Computed values

Task: estimate the r2SCAN+rVV10 result for VAcRbS4 in P2_1/m.
Answer: electron density of states mass 9.1 m_e, effective density of conduction states at 300 K 6.9e+20 per cm³, distance to the next conduction band of its spin 0.00 eV, hole mass 5.2 m_e, hole density of states mass 5.3 m_e and effective density of valence states at 300 K 3e+20 per cm³

Q: What does DFT (r2SCAN) give for Pd2CaF8 in C2/m?
A: The electron density of states mass is 11 m_e, the effective density of conduction states at 300 K is 8.6e+20 per cm³, the distance to the next conduction band of its spin is 0.00 eV, the hole mass is 1.9 m_e, the hole density of states mass is 11 m_e and the effective density of valence states at 300 K is 9e+20 per cm³.

Task: estimate the DFT (r2SCAN) result for IrRhLaO6 in P-31c.
Answer: electron density of states mass 6.5 m_e, effective density of conduction states at 300 K 4.1e+20 per cm³, distance to the next conduction band of its spin 0.18 eV, hole mass 3.9 m_e, hole density of states mass 6.6 m_e and effective density of valence states at 300 K 4.3e+20 per cm³

Q: What does r2SCAN+rVV10 give for TcRb2I4Br2 in I4/mmm?
A: The electron density of states mass is 3.8 m_e, the effective density of conduction states at 300 K is 1.9e+20 per cm³, the distance to the next conduction band of its spin is 0.00 eV, the hole mass is 0.82 m_e, the hole density of states mass is 1.6 m_e and the effective density of valence states at 300 K is 5.1e+19 per cm³.

Task: estimate the r2SCAN+rVV10 result for RbSH in R3m.
Answer: electron density of states mass 0.38 m_e, effective density of conduction states at 300 K 5.9e+18 per cm³, distance to the next conduction band 2.12 eV, hole mass 1.9 m_e, hole density of states mass 2.9 m_e and effective density of valence states at 300 K 1.2e+20 per cm³

Q: What does r2SCAN+rVV10 give for ReKH2Cl8 in P-1?
A: The electron density of states mass is 6.5 m_e, the effective density of conduction states at 300 K is 4.2e+20 per cm³, the distance to the next conduction band of its spin is 0.69 eV, the hole mass is 4.9 m_e, the hole density of states mass is 9.3 m_e and the effective density of valence states at 300 K is 7.1e+20 per cm³.

Q: What does r2SCAN+rVV10 give for RaAg2GeSe4 in I222?
A: The electron density of states mass is 0.49 m_e, the effective density of conduction states at 300 K is 8.5e+18 per cm³, the distance to the next conduction band is 1.75 eV, the hole mass is 0.40 m_e, the hole density of states mass is 0.40 m_e and the effective density of valence states at 300 K is 6.3e+18 per cm³.

Q: What does DFT (r2SCAN) give for Na2KAsO4 in Pmn2_1?
A: The electron density of states mass is 0.47 m_e, the effective density of conduction states at 300 K is 8.1e+18 per cm³, the distance to the next conduction band is 2.01 eV, the hole mass is 12 m_e, the hole density of states mass is 15 m_e and the effective density of valence states at 300 K is 1.5e+21 per cm³.